Task: estimate the r2SCAN+rVV10 result for BaPdBi2 (Cmcm).
Answer: flat-surface solar absorptance 46 %, localized surface plasmon resonance quality factor −ε1/ε2 at 633 nm 0.09 and reflectance (633 nm) 51 %

Task: estimate the DD-r2SCANH with spin-orbit coupling result for Hg2GeSe2S2 (P21).
Answer: computed band-gap energy 1.66 eV